Calculated properties

Crystal; Symmetry; Method; Remark; Bulk modulus B0 [GPa]
TaSi2C3; P63mc; HSE06; -; 222
monoclinic InGa₃AsSb₃; Cm, #8; PET-MAD-S 1.6 (machine-learned potential); -; 45
B2CTe; I-42d; r²SCAN; -; 170
RbTl2InBr4; P2/m; PBEsol; -; 19
orthorhombic Sr₂Co₃O₅; Immm, #71; PET-OMat-S (machine-learned potential); doubtful: the cell is unstable against strain in DFT; 108
trigonal Sc₆O; P3̄1m, #162; PBEsol; -; 72
monoclinic RbKTl₂Br₄; P2/m, #10; LDA; -; 22
Y4Au3Zn; P4/mmm; PET-MAD-S 1.6 (machine-learned potential); -; 76
monoclinic Te₂AsPSe; C2/m, #12; rVV10; -; 38
monoclinic LiSr₂LaSe₄; P2/m, #10; PET-OMat-S (machine-learned potential); -; 41
HfSe2Br2; P-1; PET-OMAD-S+D3(BJ) (machine-learned potential); -; 31
FrLiS; Cmcm; PBEsol; -; 14